crystal  space group  method  result
tetragonal TlCsPo₂  No. 140  r²SCAN+rVV10  energy above the convex hull 48 meV per atom; E_coh 2.57 eV/atom; density ρ 7.55 g/cc; energy of formation including the spin-orbit interaction -0.546 eV/atom
trigonal ScLi₂RbSb₂  No. 164  r²SCAN+rVV10  NN Li–Sb separation 2.67 Å; NN Li–Sc separation 3.04 Å; NN Rb–Sb separation 3.81 Å
orthorhombic Cu₄NbTi  No. 71  DFT (r2SCAN)  reflectance at 450 nm 57 %; reflectance at 550 nm 69 %; reflectance at 633 nm 65 %; reflectance at 650 nm 65 %
K2TlCrCl8  P2/m  r²SCAN+U+rVV10  NN Cr–Cl separation 2.32 Å; NN Tl–Cl separation 2.47 Å; NN K–Cl separation 3.01 Å
tetragonal Zn₅Ag₂Ir  No. 139  DFT (r2SCAN)  imaginary part of the interband dielectric function at 3 eV 12; imaginary part of the interband dielectric function at 5 eV 6.8
triclinic C₁₄H₁₆N₈O₄Pt  No. 2  r²SCAN+rVV10  calculated minimum direct band gap with spin-orbit coupling 2.41 eV
rhombohedral Pt₂FrSe₃  No. 166  hybrid DFT (HSE06)  calculated band gap Eg 1.78 eV
tetragonal Au₅Rb₄Fr  No. 123  DFT (r2SCAN)  energy offset between the first and second valence bands 0.52 eV